We ran HSE06 on antisite nitrogen on the gallium sublattice in wurtzite GaN in P63mc (charge -1, spin 1/2, about Cs symmetry, nucleus: Ga with 4 N at 1.85 to 1.97 Å, 3.65 Å from the atom with the most spin, mean of 2 alike) (remark: the isotropic part lacks core polarization) and found that its ⁶⁹Ga principal hyperfine coupling constant (smallest in magnitude) is -8.82 MHz, its ⁶⁹Ga A-tensor eigenvalue of intermediate magnitude is -9.04 MHz and its principal value of A(⁶⁹Ga) with the greatest magnitude is -10.0 MHz.